DFT results

* 4H-SiC (P63mc), Cl_{C}-H_{i} pair, 4H polytype, charge -1, C1 but nearly Cs symmetry, local vibrational mode: the 3rd highest of 3: r²SCAN change in harmonic wavenumber upon deuteration at the defect's H site -365.6 cm^-1, ν(H)/ν(D) (harmonic, H → D at the defect) 1.349
* polar orthorhombic (space group No. 29) HfO2 with Si on 6.25% of cation sites, the dopants arranged to fill adjacent cation planes normal to c in turn, stress-free Hf30Si2O64 supercell, uniform polarization switching through the Pbcm phase, oxygen passing through the cation planes: HSE06 on r2SCAN+rVV10 geometries (remark: not checked against measurements) ΔEsw (switching barrier) 239.3 meV per formula unit
* Ru(c-CH2CHCHCHCHCH)* → Ru* + c-CH2CHCHCHCHCH* on Ru(10-11): RPBE//rev-vdW-DF2 (remark: the barrier may be too low, as DFT didn't follow the whole path) Ea from the adsorbed reactant 0.77 eV
* Al2O3, primary knock-on oxygen atom, corundum structure, PKA coordinated by 4 Al, 190-atom supercell, T = 0 K, recoil direction about 3° from [0001] and 49° from the direction to a bonded neighbor, impact parameter 0.3 Å with the O atom 4.3 Å ahead, single trajectory at a PKA energy of 35.7 eV: r2SCAN molecular dynamics distance of the primary knock-on atom (PKA) from its initial position at 28.11 fs 3.48 Å, distance of the primary knock-on atom (PKA) from its initial position at 41.17 fs 3.92 Å, distance of the primary knock-on atom (PKA) from its initial position at 63.27 fs 4.32 Å, distance of the primary knock-on atom (PKA) from its initial position at 94.27 fs 4.02 Å, distance of the primary knock-on atom (PKA) from its initial position at 141.71 fs 3.60 Å, distance of the primary knock-on atom (PKA) from its initial position at 209.09 fs 3.71 Å
* Mo(110), with half a layer of O in threefold hollows (2×1), C atom (bonded to 3 H and Si; one of 3 alike) of intact adsorbed SiHMe3, coverage 0.89 per nm²: r2SCAN on r2SCAN+rVV10 geometries (remark: at best metastable, as a reacted form is lower; the hole is probably overscreened in this small cell) final-state partial charge on C from Bader analysis, including the charge of the core hole -1.42 e, core-hole-induced increase in the adsorbate's Bader electron count (overestimates CT) 0.26
* aqueous conversion of [NbO(C3H2O4)(OH)2(H2O)]⁻ (distorted octahedral, singlet, ligand bound by 2 carboxyl O) to [NbO(C3H2O4)(OH)2]⁻ (square pyramidal, singlet, ligand bound by 2 carboxyl O), balanced by liquid water; ligand, in any protonation state: malonate: r2SCAN-D4/SMD//B3LYP-D4 with no outer waters (remark: not checked against measurements) ΔG° at 25 °C 6.9 kJ mol⁻¹
* TlS (R-3m), r2SCAN structure: PBEsol + Boltzmann transport with a constant mean free path (remark: the same calculation in r2SCAN missed its lab check; without dispersion, so weakly bound layers or chains may lie too far apart; it has a gap, or nearly one, in some functional, so may be no metal; so anisotropic that a polycrystal's value can lie far from the mean) apparent carrier density 1/(e·abs(⟨RH⟩)) at 295 K 0.133 ×10²² cm⁻³, Hall mobility at 295 K divided by the mean free path in nm 3.62 cm2/V·s
* a-GaZnO (Ga:Zn = 1:2), O atom (bonded to 1 Ga and 3 Zn; 3.60 Å from the defect) at interstitial H (charge -1; as H on metal; nearest metals Zn at 1.6 Å, Zn at 1.8 Å, Ga at 2.8 Å, Ga at 2.9 Å and Ga at 3.1 Å): LAK on r2SCAN geometries (remark: such values missed their lab check; a learned potential made the glass; usually not the lowest form at this charge) ¹⁷O quadrupole coupling constant (C_Q) 3.03 MHz
* c-In2O3, Ni_{In} defect, ground-state structure at each charge state q: r²SCAN (remark: the supercell may bias an open shell's anisotropy; not checked against measurements) lowest principal value of the elastic dipole tensor for q = -1, EF = E_VBM (positive = expansive) -6.0 eV, middle eigenvalue of the elastic dipole tensor, charge state -1, EF at the valence band maximum (positive for lattice expansion) -6.0 eV, P1 in the -1 charge state for EF = Ev (elastic dipole principal values ordered P1 ≥ P2 ≥ P3, positive for dilatation of the crystal) -5.4 eV
* Mo(CO)6 on beta-Si3N4 (0001) having 6.0 OH/nm² plus 6.0 NH/nm², adsorbed as the whole molecule, 0.67 per square nanometre: RPA+rSE@PBEsol//r2SCAN+rVV10 (remark: not checked against measurements; the surface is metastable, as it has a lower form) adsorption energy (negative if bound) -0.61 eV
* reaction ReO3F(g) + e⁻ → ReO2F(g) + O⁻(g): B2GP-PLYP-D3(BJ)//ωB97X-D3(BJ) (remark: not checked against measurements) thermochemical threshold Eth(0 K) 4.74 eV
* WSi2 (I4/mmm), Co on W's site: RPBE (remark: not checked against measurements; it's magnetic in only some functionals) formation energy relative to the most stable Co site in the extreme W-rich limit, where a native defect has zero formation energy 3.32 eV, formation energy relative to the most stable Co site in the extreme Si-rich limit, where a native defect has zero formation energy 0.00 eV, relative formation energy of Co (most stable site = 0) at chemical potentials midway between the two limits 0.00 eV